Calculated properties

SnGe₄C(100) surface in I4̄m2, No. 119, 3.8 Å film, hydrogen-capped by r2SCAN => theoretical VBM–CBM gap 0.3 eV
Ga₅P₂As₂Sb in C2, No. 5 by HISS => theoretical VBM–CBM gap 2.1 eV
InZnY₂, (110) surface slab, about 8 Å thick, with Cd for the outermost In by HSE06 => theoretical VBM–CBM gap 0.0 eV
Sn₂Rh, (101) surface slab, about 11 Å thick by HSE06 => theoretical VBM–CBM gap 0.0 eV
Ag₃Pd(100) surface in Pmmn, No. 59, 9.3 Å film by HSE06 => theoretical VBM–CBM gap 0.0 eV
In₂Ir₂La(100) surface in I4/mmm, No. 139, 6.4 Å film by HSE06 => theoretical VBM–CBM gap 0.0 eV
CrCa₂N₃(100) surface in P1̄, No. 2, 9.4 Å film by HSE06 => theoretical VBM–CBM gap 1.9 eV
Mn2Al in I4/mmm, (110) surface, 9.7 Å film by rMS-RPBEl => theoretical VBM–CBM gap 0.0 eV
Ni₄Pd₄Rh, (100) surface slab, about 8 Å thick (on the ordered crystal's own axes) by r2SCAN => theoretical VBM–CBM gap 0.0 eV
AgCuTeO in P4/nmm by SG4 => theoretical VBM–CBM gap 0.0 eV
TaZrHf₂S₈ in C2/m, No. 12 by HSE06+D3(BJ) => theoretical VBM–CBM gap 0.0 eV
AgZnCu₇Ca₃ in R3̄m, No. 166 by PBEsol => theoretical VBM–CBM gap 0.0 eV